A (001) thin film of intermetallic Ni2AuCu8 (approximately 11 Å thick, indexed in the ordered unit cell, with Ag on the outermost Cu sites) was studied in DFT-PBEsol, where its density of states N(E) averaged over approximately EF ± 0.2 eV equals 0.467 states/eV per atom.
intermetallic Mg2Au2Ag in P4/mbm, No. 127 was studied in r²SCAN-L, where its density of states N(E) averaged over approximately EF ± 0.2 eV equals 0.327 states/eV per atom.
Within HISS, neutral interstitial silicon (Si_i) in Sc8Si3Te4Se in R-3m, No. 166 (32-atom simulation cell) is found to have a density of states N(E) averaged over approximately EF ± 0.4 eV of 0.299 states/eV per atom.
Within DFT (LDA), intermetallic Ti2Ga3(110) in P4/m, No. 83 (17.6 Å slab) is found to have an electron work function of 3.9 eV.
A neutral Ge-on-Mo antisite in Nb3Mo3SnGe in R3 (32-atom cell) was studied in DFT-HSE06, where its density of states N(E) averaged over approximately EF ± 0.4 eV equals 0.421 states/eV per atom.
The (10-10) face of titanium manganese silicide (Ti2Mn3Si) in P63/mmc, No. 194 (4.1 Å slab) was studied in PBEsol+SOC, where its density of states N(E) averaged over approximately EF ± 0.2 eV equals 1.361 states/eV per atom, its maximum atom-resolved spin moment equals 3.132 Bohr magnetons and its maximum on-site orbital magnetic moment (absolute value) equals 0.015 Bohr magnetons.
Within DFT-PBEsol, Al8N2P4SbAs in Amm2, No. 38 is found to have an atomic volume of 18 Å³/atom.
Within MS0, SrGeF(11-20) in R-3m, No. 166 (4.1 Å slab) is found to have an EA of 2.5 eV.